Pd9Ta2Te in P4/mmm, vanadium-on-tantalum substitution, on 1 of 4 sublattice sites | MACE-MPA-0 (machine-learned potential) | substitution energy 0.58 eV
AuBa2Sb in P4/mmm | r²SCAN+SOC | density of states within about 0.4 eV of the Fermi level 0.337 states/eV per atom
Zr6NO2 in Pnnm, (001) slab, 4.9 Å thick | r²SCAN | surface energy 1.75 J/m²
ordered GaP0.625As0.375 in R3m, neutral phosphorus vacancy defect (Vac_P) (site 5 of 5), 48-atom supercell, referenced to the pure elements | r²SCAN | formation energy 3.85 eV
LaNiCu2 in R3m, neutral Cu-on-Ni antisite, 32-atom cell, from the pure elements | PBEsol | formation energy 0.23 eV
Hf3S4Se2 in P31m, sheet, 2 layers thick | rVV10 | cleavage energy 0.39 J/m²
monoclinic Cu2SiS3, boron-on-silicon substitution (B_Si), on 1 of 6 sublattice sites | HSE06 (remark: doubtful: it includes the strain energy of another functional's geometry) | substitution energy 1.50 eV
Ni3Ta2Ge in P63/mmc, (10-10) slab, 12.6 Å thick | HSE06 | work function 4.29 eV
GaAuSe2 in Pna21, (100) slab, 10.1 Å thick | r²SCAN (remark: doubtful: this method may have relaxed the cell to another structure than the given one) | electron affinity 4.65 eV
SnGeBi2Se5 in Cm | HSE06 | lattice constant a 13.38 Å | lattice constant b 5.855 Å | lattice constant c 9.414 Å | density 6.296 g/cm³ | mean distance to the nearest neighbour 2.688 Å | β of the conventional cell 134.1 °
ordered Zr0.5Ti0.5I2.5Br0.5 in Cm | r²SCAN (remark: doubtful: the k-mesh, or the interpolation on it, may be too coarse) | largest spin moment on one atom 0.832 μB
Sn4AgIr3Ba2 in P-4m2 | r²SCAN | lattice constant a 4.754 Å | lattice constant c 10.66 Å